Simulation summary

tetragonal CoPt4Zn [P4/mmm] / vdW-DF2 / net magnetic moment: 0.43 μB/atom